aluminium nitride (space group P6_3mc, #186), ordered O-for-N substitution (1 per 8 N sites), wurtzite, charge-neutral Al8N7O supercell, space group P1, uniaxial tension along [0001], other stresses relaxed
functional: HSE06 on r2SCAN geometries
remark: not checked against measurements; the cell distorts with no load, and only one orientation of that was followed; a metastable form, as the cell has a lower one with no load; earlier instabilities weren't tested
tensile σ_ideal (estimated at r2SCAN ε_peak): 36.3 GPa

freestanding (-111)-oriented monoclinic ZrO2 (P21/c) thin film with a thickness of 6 cation layers, Y-doped in the first subsurface cation layer, 2 Y on Zr sites and 1 oxygen vacancy per 44 Å², unpassivated
functional: LDA on r2SCAN+rVV10 geometries
remark: not checked against measurements; includes a move of the O vacancy to the surface
E_sol (from bixbyite Y2O3, releasing m-ZrO2): 0.037 eV per Y
dopant-induced shift in the vacuum-level step ΔE_vac (dopant side minus far side): -0.37 eV

amorphous In-Ga-Zn oxide (In:Ga:Zn = 3:2:1), O atom (bonded to 3 In and 1 Ga; 3.72 Å from the defect) at interstitial H (charge -1; as H on metal; nearest metals In at 1.8 Å, In at 2.2 Å, Zn at 2.8 Å, In at 3.2 Å and Ga at 3.4 Å)
functional: DFT-r2SCAN
remark: such values missed their lab check; a learned potential made the glass; usually not the lowest form at this charge
¹⁷O quadrupolar coupling constant C_Q: 3.32 MHz
quadrupole asymmetry parameter η: 0.88

reaction RhO(EtCp)* → Rh(EtCp)* + O* on Rh(100)
functional: harmonic transition-state theory on RPBE//rev-vdW-DF2
remark: a bond is so stretched that an adsorbate may be little more than its pieces
log10 of the forward rate constant in s⁻¹ at 200 °C: 7.8
log10 of the forward rate constant in s⁻¹ at 300 °C: 8.6
log10 of the forward rate constant in s⁻¹ at 400 °C: 9.2

interstitial carbon close to the interface of Al2O3 with the (0001) face of 4H-SiC, 3.6 Å into the 4H-SiC from interface 2, the C face, (000-1), of 4H-SiC against Al2O3, bonded to 1 C + 3 Si at charge +2, bonded to 1 C + 3 Si at charge -2
functional: TASK
remark: one site in one model; a metastable level in HSE06; includes a wider rearrangement of the stack; not converged with the cell's size; the same calculation in HSE06 missed its lab check
defect level (+2/+1) above E_V of 4H-SiC: 0.96 eV
defect level (+1/0) above E_V of 4H-SiC: 0.62 eV

amorphous ternary oxide containing indium and gallium in a mole ratio of 1 to 5, O atom (bonded to 2 In and 2 Ga; 2.49 Å from the defect) at an O vacancy (charge 0; the missing O was bonded to 4 Ga; nearest metals Ga at 1.5 Å, Ga at 2.0 Å, Ga at 2.3 Å, Ga at 2.4 Å and Ga at 3.3 Å)
functional: LAK on r2SCAN geometries
remark: such values missed their lab check; a learned potential made the glass
¹⁷O quadrupolar coupling constant C_Q: -3.19 MHz

loss of one H atom from adsorbed CH3CHCH2 to the Hf/N-terminated HfN(100) surface, leaving CH3CCH2* and H*
functional: rev-vdW-DF2
C-H separation at the saddle point for the dissociating bond: 1.75 Å
modulus of the imaginary harmonic frequency of the transition structure on a rigid slab: 611 1/cm
net Bader charge of the adsorbate at the transition state: -1.07 e
zero-point energy contribution to the forward activation barrier: -0.13 eV

CH3CHCHC bound to the silicon-terminated (10-11) face of hexagonal-phase MoSi2
functional: r2SCAN+rVV10//rev-vdW-DF2
remark: the same calculation in rev-vdW-DF2 missed its lab check
formation energy relative to CH4(g) and H2(g): 3.94 eV

p(2×2) asymmetric-dimer reconstruction of clean Ge(100), C atom (bonded to H and 2 C) of intact adsorbed hexafluoroacetylacetone (enol), adsorption density 0.78 nm⁻²
functional: HSE06 ΔSCF on r2SCAN+rVV10 geometries
remark: not checked against measurements
C 1s XPS chemical shift with respect to gaseous hfacH (C bonded to H and 2 C): -2.46 eV

zincblende gallium monoarsenide, defect pair of O replacing As and a vacant Ga site, spin-polarized, total moment 2 μB at charge state 0 and 1 μB at charge state -1
functional: DFT-r2SCAN
remark: such values missed their lab check
effective phonon energy at charge 0, 0/-1 configuration coordinate: 9 meV
reorganisation energy λ for q = -1, starting at the q = 0 equilibrium geometry: 0.10 eV
Huang-Rhys parameter for charge state -1, from the relaxed geometry of charge state 0: 7.5
effective phonon energy at charge -1, 0/-1 configuration coordinate: 13 meV
emission FWHM at 0 K for electron capture in charge state 0: 0.11 eV

monoclinic hafnium dioxide (space group P2_1/c, #14), defect pair of Ca replacing Hf and Sn replacing Hf, charge -1, spin 1/2, about C1 symmetry, nucleus: Sn with 6 O at 2.00 to 2.13 Å, part of the defect, 2.0 Å from the atom with the most spin
functional: PBEsol on HSE06 geometries
remark: this charge is never the stable one
Voronoi spin population of the atom: -0.005 electrons

iridium (space group Fm-3m, #225), Be diffusion by exchange with a vacancy, substitutional on the Ir site, paired with V_Ir
functional: optB86b-vdW on r2SCAN geometries
remark: not checked against measurements
migration barrier in all three dimensions: 1.69 eV
maximum saddle-point energy of the dopant-moving jumps, with the lowest dopant–vacancy pair as zero: 0.22 eV
solute–vacancy binding enthalpy at 0 K (positive when the pair is bound): -0.09 eV

bare Ru(0001), ordered monolayer of the carboxylic acid C12H22O2 (R-COOH → RCOO* + ½ H2, R = undec-10-enyl), 3.97 molecules per nm², 1 per cell
functional: rev-vdW-DF2
remark: this kind of calculation missed its lab check
d_SAM (top uncoated-surface atom to top adsorbate atom, excl. H): 13.0 Å

gaseous AlCl(OSiH3), name: chloro(siloxo)aluminium
functional: binary-encounter-Bethe (BEB) theory on G0W0 levels//ωB97X-D3(BJ)
remark: not checked against measurements
total electron impact ionisation cross-section at 70 eV: 12.1 Å²
total electron impact ionisation cross-section at 100 eV: 11.5 Å²
total electron impact ionisation cross-section at 200 eV: 8.87 Å²
total electron impact ionisation cross-section at 500 eV: 5.07 Å²
total electron impact ionisation cross-section at 1000 eV: 3.04 Å²

amorphous ternary oxide containing gallium and zinc in a mole ratio of 2 to 1, O atom (bonded to 2 Ga and 1 Zn; 3.87 Å from the defect) at an O vacancy with one H 4.1 Å away (charge -1; as H on metal; the missing O was bonded to 2 Ga and 1 Zn; the metals nearest to the vacant site are Zn at 1.3 Å, Ga at 1.4 Å, Ga at 2.5 Å, Ga at 3.3 Å and Ga at 3.7 Å)
functional: DFT-r2SCAN
remark: such values missed their lab check; a learned potential made the glass; metals trap two of the electrons; includes a lasting rearrangement of the glass
¹⁷O quadrupolar coupling constant C_Q: 6.05 MHz
quadrupole asymmetry parameter η: 0.41

amorphous ternary oxide containing indium and gallium in a mole ratio of 2 to 1, In atom (bonded to 6 O at 2.12 to 2.29 Å), defect-free, melt-quenched sample 7
functional: DFT-r2SCAN
remark: such values missed their lab check, which had only other elements; a learned potential made the glass
C_Q(¹¹⁵In): 138 MHz
quadrupole asymmetry parameter η: 0.46

hydroxylated anatase TiO2(001), with 4.7 terminal OH per nm², N atom (bonded to H, N and C) of intact adsorbed benzotriazole, coverage 0.78 per nm²
functional: r2SCAN on r2SCAN+rVV10 geometries
remark: the real surface's full reconstruction is left out
Bader atomic charge q(N) in the electronic ground state: -0.88 e
final-state Bader charge of N, including the core-hole charge: -0.97 e
increase in the adsorbate's Bader electron population with the core hole (an overestimate of the charge transfer): 0.13

HfSiO4 (space group I41/amd), F on O's site next to a vacancy of O, charge 0, spin 1/2, about Cs symmetry, nucleus: O with 1 Si at 1.69 Å and 2 Hf at 2.11 to 2.25 Å, 1.69 Å from the atom with the most spin, mean of 2 alike
functional: PBEsol on HSE06 geometries
remark: this charge is never the stable one
isotropic ¹⁷O hyperfine constant A_iso: -1.44 MHz
electron–nuclear dipolar coupling constant T for ¹⁷O (A∥ = A_iso + 2T): -3.24 MHz
electric quadrupole interaction constant eQV_zz/h of O-17: -3.02 MHz
Voronoi spin population of the atom: 0.024 electrons

clean (110)-oriented In0.5Ga0.5As surface, N atom (bonded to 2 C, and to Ga of the surface) of intact adsorbed pyridine, adsorption density 0.69 nm⁻²
functional: HSE06 ΔSCF on r2SCAN+rVV10 geometries
remark: its lab check passed, but had no case like this; the alloy is an ordered stand-in; less sure, as electrons probably drifted into a level that the hole pulls down
N 1s binding energy (referenced to the vacuum level of the adsorbate-free surface, calibrated to one measured line): 404.85 eV

gas-phase reaction Sc(CH3O)Br2 + CH3OH → Sc(CH3O)2Br + HBr
functional: ωB97M-V//ωB97X-D3(BJ)
remark: this method missed its lab check on transition metals' reaction enthalpies
ΔH_rxn at 298 K: 28.0 kJ mol⁻¹
Gibbs free energy of the products relative to the reactants at 100 °C and 1 bar: 31.6 kJ mol⁻¹
Gibbs free energy of the products relative to the reactants at 200 °C and 1 bar: 32.9 kJ mol⁻¹
Gibbs free energy of the products relative to the reactants at 300 °C and 1 bar: 34.2 kJ mol⁻¹
Gibbs free energy of the products relative to the reactants at 400 °C and 1 bar: 35.4 kJ mol⁻¹

indium monophosphide (space group F-43m, #216), Ga substituting for In at the In core of a 90° Shockley partial, Burgers vector 1/6⟨112⟩, line along ⟨110⟩, glide plane (111), core structure: glide set, with the double-period reconstruction, one defect per 16.7 Å of line
functional: HSE06 on r2SCAN geometries
remark: not checked against measurements
most stable charge state at the dislocation core with the Fermi level 64% of the way up the gap: 0.00 e
thermodynamically stable defect charge state in bulk, E_F at 64% of the band gap above the VBM: 0.00 e

h-BN (space group P63/mmc), B on N's site next to N on B's site, at the measured lattice, charge +1, spin 1/2, about Cs symmetry, nucleus: N with 3 B at 1.41 to 1.46 Å, 2.92 Å from the atom with the most spin
functional: r2SCAN on HSE06 geometries
C_Q(¹⁴N): -1.06 MHz
Voronoi spin population of the atom: 0.063 electrons

amorphous ternary oxide containing gallium and zinc in a mole ratio of 1 to 1, O atom (neighbours Ga at 1.83 Å (which has 4 O), Zn at 1.91 Å (4 O), Zn at 1.94 Å (3 O); 3.03 Å from the defect) at an O vacancy (charge 0; the missing O was bonded to 1 Ga and 2 Zn; nearest metals Ga at 1.5 Å, Zn at 1.6 Å, Zn at 1.8 Å, Zn at 2.9 Å and Zn at 3.8 Å)
functional: LAK on r2SCAN geometries
remark: such values missed their lab check; a learned potential made the glass
¹⁷O quadrupolar coupling constant C_Q: 5.03 MHz
quadrupole asymmetry parameter η: 0.80

amorphous InGaZnO4, O atom (bonded to 1 In and 2 Ga; 3.14 Å from the defect) at an O vacancy holding one H (charge -1; as H on metal; the missing O was bonded to 2 Ga and 1 Zn; nearest metals Ga at 1.5 Å, Ga at 1.5 Å, Zn at 2.0 Å, Zn at 3.8 Å and In at 3.8 Å)
functional: HSE06 on r2SCAN geometries
remark: such values missed their lab check; a learned potential made the glass; metals trap two of the electrons, and in HSE06 such forms are almost never as stable as charge +1
¹⁷O quadrupolar coupling constant C_Q: 5.91 MHz